Simulation summary

r2SCAN on r2SCAN+rVV10 geometries run on Si(100)-(2×1):H,OH with one of each on every dimer and all OH along the same edge of the row, S atom (in a molecule with no bond to the surface; bonded to H and C; accepting an H bond from O, donating an H bond to O) of intact adsorbed HexSH, adsorption density 0.85 nm⁻² (remark: the surface is metastable, as it has a lower form) finished: Bader atomic charge q(S) in the electronic ground state = -0.09 e, Bader charge of S with the core hole (hole charge included) = -0.04 e, number of electrons gained by the adsorbate on core-hole formation from Bader analysis, which overestimates the charge transfer = 0.13
PBEsol on r2SCAN+rVV10 geometries run on Pca2_1 Hf₀.₅Zr₀.₅O₂ (100) slab in vacuum (6 cation layers), polarization along c, layer-ordered Hf/Zr, 1×2 surface cell, clean faces, 2 Lu on Hf sites and 1 O vacancy per 51 Å², dopants in the surface cation layer on the side whose vacuum level was lower in the undoped film (remark: not checked against measurements; the doped film is only metastable) finished: energy of solution of Lu from cubic bixbyite Lu₂O₃, releasing monoclinic HfO₂ = 0.148 eV per Lu, doping-induced change in the work function difference between faces (initially higher vacuum-level face minus initially lower) = 0.65 eV
DLPNO-CCSD(T)/CBS//B3LYP-D4 plus ωB97M-V/SMD solvation run on aqueous cleavage of the Si-Si bond of SiH₂(NH₂)-SiH₃ (a cluster model of silicon-rich nitride) by OH⁻, 3 extra explicit H2O, [etchant] = 1 M, associative pathway (remark: this method missed its lab check) finished: Gibbs free energy barrier at 25 °C (largest rise from the reactants or any preceding minimum) = 42.7 kJ mol⁻¹, base-10 logarithm of the per-bond Eyring rate in s⁻¹ at 25 °C and an etchant concentration of 1 mol L⁻¹ = 5.3
transition-state theory on RPBE//r2SCAN+rVV10 run on hydroxylated w-ZnO(10-10) (3.0 terminal OH, 3.0 bridging OH and 3.0 H₂O per nm²), reaction O-H* + GaMe3 → O-GaMe2* + CH4 (first ligand exchange), cell cross-section 1.34 nm² parallel to the surface (remark: r2SCAN+rVV10 missed its lab check on barriers) finished: log10 of the rate in s⁻¹ per unoccupied site for gas-phase reactant at 1 Torr crossing the barrier at 100 °C = -10.0, log10 of the rate in s⁻¹ per unoccupied site for gas-phase reactant at 1 Torr crossing the barrier at 200 °C = -7.9, log10 of the rate in s⁻¹ per unoccupied site for gas-phase reactant at 1 Torr crossing the barrier at 300 °C = -6.4, log10 of the rate in s⁻¹ per unoccupied site for gas-phase reactant at 1 Torr crossing the barrier at 400 °C = -5.4
LAK on r2SCAN geometries run on amorphous In-Ga-Zn-O (In:Ga:Zn = 1:3:6), In atom (bonded to 5 O; 3.01 Å from the defect) at interstitial H (charge -1; as a hydroxyl; nearest metals Ga at 2.5 Å, Zn at 2.5 Å, In at 3.0 Å, In at 3.0 Å and Ga at 3.0 Å) (remark: such values missed their lab check, which had only other elements; a learned potential made the glass; it may ionize in a larger cell; metals trap two of the electrons, and in HSE06 such forms are almost never as stable as charge +1) finished: nuclear quadrupole interaction constant C_Q(¹¹⁵In) = -211 MHz
r²SCAN run on zinc-blende ZnS (F-43m), Ge at an interstitial site, ground-state configuration along the migration path (remark: a rival form or path lies close; not checked against measurements) finished: lowest principal elastic dipole moment at charge 0 (positive sign: defect expands the lattice) = 13.4 eV, middle principal value of the elastic dipole tensor Pij at q = 0 (positive = expands the crystal) = 13.4 eV, elastic dipole tensor, max. principal value (q = 0, > 0 for expansion) = 20.0 eV
r²SCAN run on amorphous-phase InGaZnO₄, O atom (bonded to 1 In, 1 Ga and 1 Zn; 3.18 Å from the defect) at an O vacancy with one H 4.2 Å away (charge -1; as H on metal; the missing O was bonded to 2 In, 1 Ga and 1 Zn; the metals nearest to the vacant site are In at 1.6 Å, In at 2.0 Å, Zn at 2.2 Å, Ga at 3.3 Å and Ga at 3.4 Å) (remark: such values missed their lab check; a learned potential made the glass; metals trap two of the electrons, and in HSE06 such forms are almost never as stable as charge +1) finished: C_Q(¹⁷O) = 5.74 MHz, asymmetry parameter η of the electric field gradient tensor = 0.29
HSE06 on r2SCAN geometries run on amorphous In-Zn-O with In:Zn = 5:1, O atom (bonded to 3 In; 3.35 Å from the defect) at an O vacancy holding one H (charge +1; as H on metal; the missing O was bonded to 2 In and 2 Zn; nearest metals Zn at 1.9 Å, In at 2.2 Å, In at 2.3 Å, Zn at 2.7 Å and In at 3.8 Å) (remark: such values missed their lab check; a learned potential made the glass) finished: C_Q(¹⁷O) = 5.51 MHz